Computed values

Formula	Space group	Case	Functional	Distance from Pd to its nearest atom (at the core) [Å]	Löwdin charge of Pd (at the core) [e]	Distance of its best site from the core's centre [Å]	Excess Voronoi volume of its best site in the clean core [%]
tantalum	Im3̄m	substitutional Pd on the Ta site at the 1/2⟨111⟩ edge dislocation, b = 1/2⟨111⟩, line direction ⟨112⟩, slip plane (110), defect spacing of 8.0 Å along the line	DFT (PBEsol)	2.56	0.39	0.9	-2.7